Computed values

- Pca2₁ ZrO2 with 6.25% Sn on the cation sites, epitaxially strained to the (111) plane of the polar phase at +2% biaxial strain, in its own lowest-energy orientation, single Zr30Sn2O64 SQS: r²SCAN+rVV10 mean Bader net atomic charge on tin 2.58 e, mean Bader net atomic charge on zirconium 2.69 e, mean Bader net atomic charge on oxygen -1.34 e